First-principles data

MIM structure with a monoclinic ZrO2(010) dielectric, TiN(001) electrodes and 5.5 × 10¹⁴ cm⁻² of excess O, added B atom (bonded to 2 O at 1.35 Å and 1 N at 1.44 Å; 1.2 Å outside the electrode's outer plane) at interstitial B (1.2 Å outside the electrode's outer plane) in a stack
functional: PBEsol ΔSCF on r2SCAN geometries
remark: atoms' shifts narrowly missed their lab check; one small model of the interface; includes a wider rearrangement of the stack; the oxide's binding energies are probably too high
B 1s BE (vs. EF, calibrated to one measured line): 191.54 eV